DFT results

Within r2SCAN+rVV10, Pa₂O₂Cl₅ in Cmmm, orthorhombic is found to have an electron occupation of the 6d subshell per protactinium atom of 1.6, a DOS-weighted average of E − E_VBM over occupied Pa 6d states of -5.55 eV, an electron occupation of the 5f subshell per protactinium atom of 1.6, a DOS-weighted average of E − E_VBM over occupied Pa 5f states of -3.28 eV, an electron occupation of the 2p subshell per oxygen atom of 4.4 and a DOS-weighted average of E − E_VBM over occupied O 2p states of -5.26 eV.
Within r²SCAN, YSc₃Pt₂ in Pmc2₁, orthorhombic is found to have an electron occupation of the 4d subshell per yttrium atom of 2.1, a centre of gravity of the occupied Y 4d states with respect to the Fermi energy of -2.05 eV, an electron occupation of the 3d subshell per scandium atom of 1.8, a centre of gravity of the occupied Sc 3d states with respect to the Fermi energy of -1.81 eV, an electron occupation of the 5d subshell per platinum atom of 8.9 and a centre of gravity of the occupied Pt 5d states with respect to the Fermi energy of -3.73 eV.
Hf₂Ni₃Rh₃ in Pmmm, orthorhombic was studied in r²SCAN, where its electron occupation of the 5d subshell per hafnium atom equals 3.0, its centre of gravity of the occupied Hf 5d states with respect to the Fermi energy equals -3.01 eV, its electron occupation of the 3d subshell per nickel atom equals 8.8, its centre of gravity of the occupied Ni 3d states with respect to the Fermi energy equals -1.87 eV, its electron occupation of the 4d subshell per rhodium atom equals 8.3 and its centre of gravity of the occupied Rh 4d states with respect to the Fermi energy equals -2.73 eV.
Within r²SCAN, monoclinic Nb₆C₅ in C2/m, monoclinic is found to have an electron occupation of the 4d subshell per niobium atom of 4.0, an electron occupation of the 2p subshell per carbon atom of 3.2 and a centre of gravity of the occupied C 2p states with respect to the Fermi energy of -4.74 eV.
K₃NpSb₂Te₆ in C2/m, monoclinic was studied in r2SCAN+rVV10, where its electron occupation of the 3p subshell per potassium atom equals 6.0, its DOS-weighted average of E − E_VBM over occupied K 3p states equals -14.16 eV, its electron occupation of the 6d subshell per neptunium atom equals 2.0, its electron occupation of the 5f subshell per neptunium atom equals 4.2, its DOS-weighted average of E − E_VBM over occupied Np 5f states equals -0.33 eV and its electron occupation of the 5s subshell per antimony atom equals 2.0.
Within r²SCAN, V4GaAsN2 in P-6m2 is found to have an electron occupation of the 4s subshell per arsenic atom of 1.6, a centre of gravity of the occupied As 4s states with respect to the Fermi energy of -12.16 eV, an electron occupation of the 4p subshell per arsenic atom of 3.5, a centre of gravity of the occupied As 4p states with respect to the Fermi energy of -4.36 eV, an electron occupation of the 2p subshell per nitrogen atom of 4.1 and a centre of gravity of the occupied N 2p states with respect to the Fermi energy of -6.33 eV.
Within r2SCAN+rVV10, Cs₂OsCl₂F₄ in Fmmm, orthorhombic is found to have an electron occupation of the 2p subshell per fluorine atom of 5.6 and a DOS-weighted average of E − E_VBM over occupied F 2p states of -5.47 eV.
Li₁₀PbSi₂O₁₀ in C2/m, monoclinic was studied in r²SCAN, where its electron occupation of the 6s subshell per lead atom equals 1.6, its DOS-weighted average of E − E_VBM over occupied Pb 6s states equals -5.88 eV, its electron occupation of the 6p subshell per lead atom equals 1.2, its DOS-weighted average of E − E_VBM over occupied Pb 6p states equals -2.48 eV, its electron occupation of the 3p subshell per silicon atom equals 0.9 and its DOS-weighted average of E − E_VBM over occupied Si 3p states equals -4.10 eV.